Calculated properties

Calculations on the reaction O-H* + Ru(EtCp)(dmpd) → O-Ru(dmpd)* + EtCpH (Ru(EtCp)(dmpd) = (2,4-dimethylpentadienyl)(ethylcyclopentadienyl)ruthenium) on amorphous SiO2 with 4.1 OH per 100 Å² of surface (1.45 nm² periodic slab model) with rev-vdW-DF2//r2SCAN+rVV10 (remark: r2SCAN+rVV10 missed its lab check on barriers; an approximate top, which may be no true saddle; one patch of a glass that a learned potential made; the saddle may be that of another motion; the slab has a lower form) yield an activation barrier from the adsorbed state of 1.38 eV and an E_TS − E(separated reactants) of 0.25 eV.